First-principles data

| compound | system | theory | shortest Zn–Ni interatomic distance [Å] | shortest Zn–Al interatomic distance [Å] | GB expansion along the plane normal, referenced to the clean GB [Å] |
|---|---|---|---|---|---|
| CsCl-type NiAl Σ3 (112)[1-10] symmetric tilt boundary with Zn replacing Ni | solute coverage 1.24 atoms/nm² | r²SCAN | 2.41 | 2.53 | 0.01 |